alpha-Al2O3, substitutional Ag impurity at the Al site, charge 0, spin 1, about C3 symmetry, nucleus: Al with 6 O at 1.86 to 1.99 Å, 2.72 Å from the atom with the most spin by PBEsol on HSE06 geometries -> aluminum-27 nuclear quadrupole coupling eQV_zz/h 3.12 MHz, atomic spin population (Voronoi partitioning) -0.003 electrons
wurtzite AlN (P63mc), substitutional Se impurity at the N site, charge 0, spin 1/2, about Cs symmetry, nucleus: Al with 4 N at 1.88 to 1.92 Å, 3.27 Å from the atom with the most spin by HSE -> aluminum-27 nuclear quadrupole coupling eQV_zz/h -2.72 MHz, quadrupole asymmetry parameter 0.48, atomic spin population (Voronoi partitioning) 0.011 electrons, integrated s spin density inside the atomic PAW sphere 0.005 electrons, p-orbital spin population in the atom's PAW sphere 0.003 electrons